DFT results

thermal atomic layer deposition of Mo$_3$Si from MoCl$_4$ followed by Si$_2$H$_6$ on the Si-terminated Mo$_3$Si(110) surface, doses: 10 Pa for 2 s then 100 Pa for 10 s, with 5 s purges by a mean-field microkinetic model on rev-vdW-DF2 (worse than guessing on published processes) (remark: this model missed its lab check; some by-products' volatility is assumed; self-limited growth, off the film's composition) => net growth per cycle (GPC) of Mo at 100 °C 3.3 atoms/nm², net growth per cycle (GPC) of Si at 100 °C 6.6 atoms/nm²
thermal (plasma-free) ALD of Mo on Mo(110), MoO$_2$I$_2$ + (CH$_3$)$_3$CNH$_2$ chemistry, doses: 10 Pa for 2 s then 100 Pa for 10 s, with 5 s purges by a mean-field microkinetic model on optB88-vdW//rev-vdW-DF2 (worse than guessing on published processes) (remark: this model missed its lab check; saturation is unsure, as dense layers rebuild the surface; no growth of Mo, with solid MoO2 favoured; that may be false, as this functional puts deposition too far uphill) => net growth per cycle (GPC) of Mo at 100 °C 0.00 atoms/nm², net growth per cycle (GPC) of Mo at 300 °C 0.00 atoms/nm², net growth per cycle (GPC) of Mo at 400 °C 0.00 atoms/nm²
thermal-mode ALD of MoSi$_2$, step 1 MoCl$_4$, step 2 Si$_2$Cl$_6$, step 3 H$_2$, on the Si-terminated tetragonal MoSi$_2$(112) growth surface, doses: 10 Pa for 2 s then 100 Pa for 10 s then 100 Pa for 10 s, with 5 s purges by a mean-field microkinetic model on optB88-vdW//rev-vdW-DF2 (worse than guessing on published processes) (remark: this model missed its lab check; some by-products' volatility is assumed; no growth of MoSi2; that may be false, as this functional puts deposition too far uphill) => net growth per cycle (GPC) of Mo at 100 °C 0.00 atoms/nm², net growth per cycle (GPC) of Si at 100 °C 0.00 atoms/nm², net growth per cycle (GPC) of Mo at 300 °C -0.011 atoms/nm², net growth per cycle (GPC) of Si at 300 °C -0.023 atoms/nm²